Computed values

Nb3Fe in Pm-3n
functional: DFT-r2SCAN
real part of the dielectric function at 633 nm: -15
imaginary part of the relative permittivity at 633 nm: 32

Au3Sc3Sb4 in I-43d, 121Sb nuclear gamma resonance (NGR) spectrum
functional: DFT-r2SCAN
Sb IS vs. InSb: 0.21 mm/s
Sb quadrupole coupling constant: 8.23 mm/s
electric field gradient Vzz at Sb: -18.8 ×10²¹ V/m²
ηQ(Sb): 0.00

SnInSr2O6 in P21/c
functional: DFT-r2SCAN
electric field gradient Vzz at Sr: -4.62 ×10²¹ V/m²
ηQ(Sr): 0.33
abs(CQ) for Sr: 34.1 MHz
highest zero-field quadrupole resonance frequency of the Sr nuclei: 5.63 MHz
electric field gradient Vzz at In: 1.33 ×10²¹ V/m²
ηQ(In): 0.45

KF·4H2O in P21/c
functional: r2SCAN + spin-orbit coupling
energy separation of the spin-split valence bands: 0.00 meV
valence-band spin-splitting strength αv: 0.00 eV Å
spin splitting ΔCB: 0.00 meV
conduction-band spin-splitting coefficient α: 0.00 eV Å

Np2LiF8 in C2/m
functional: r2SCAN+U
electric field gradient Vzz at Li: 0.30 ×10²¹ V/m²
ηQ(Li): 0.03
abs(CQ) for Li: 0.287 MHz
highest zero-field quadrupole resonance frequency of the Li nuclei: 0.143 MHz

Mn5VTi4 in P4/mmm
functional: DFT-r2SCAN
shortest V–Mn bond length: 2.56 Å
shortest Ti–Mn bond length: 2.58 Å

CuMnHf4P2 in Pm
functional: DFT-r2SCAN
magnetic moment: 0.30 μ_B/atom

C16H8F4I2N2O2 in P-1
functional: r2SCAN+rVV10 shifted to the HSE06 gap
n(0): 1.96
electronic contribution to the dielectric constant: 3.85
n(589 nm): 2.17
static electronic birefringence: 0.846
refractive-index anisotropy at 589 nm: 1.255
direct absorption onset at α = 1 μm⁻¹: 2.53 eV

SnMnMg14 in Amm2
functional: DFT-r2SCAN
density of states at the Fermi energy: 0.37 per eV per atom

C2H2KN9 in P21/c
functional: r2SCAN+rVV10 shifted to the HSE06 gap
RI (λ = 589 nm, ⊥ ab plane): 1.54
refractive index at 589 nm for light polarized along b: 1.81
refractive index na at 589 nm: 1.91

Ga3Co4Sc2 in C2/m
functional: DFT-r2SCAN
Sc-3d N(EF) per eV per Sc atom: 0.26
Co-3d N(EF) per eV per Co atom: 0.32
Ga-4s N(EF) per eV per Ga atom: 0.019
Ga-4p N(EF) per eV per Ga atom: 0.17

tungsten digermanide in Pnma
functional: DFT-r2SCAN
electric field gradient Vzz at W: -19.3 ×10²¹ V/m²
ηQ(W): 0.09